First-principles data

Task: estimate the PET-MAD-S 1.6+D3(BJ) (machine-learned potential) result for a neutral native selenium interstitial in SbScSe2Te (P1, no. 1) (40-atom cell, from the pure elements).
Answer: defect formation energy 1.07 eV

Q: What does GGA-PBEsol give for the neutral copper vacancy (site 3 of 3) in As3Cu4GeSr2 (P-4m2, no. 115) (30-atom cell, from the pure elements)?
A: The defect formation energy is 0.57 eV.

Q: What does r2SCAN+SOC give for the neutral indium vacancy in In2La6O (Fm-3m, no. 225) (36-atom cell, from the pure elements)?
A: The defect formation energy is 3.54 eV.

Task: estimate the HSE result for a neutral In vacancy (site 2 of 3) in Ca2RhIn8 (P4/mmm) (33-atom cell, from the pure elements) (remark: doubtful: it includes the strain energy of another functional's geometry).
Answer: defect formation energy 0.97 eV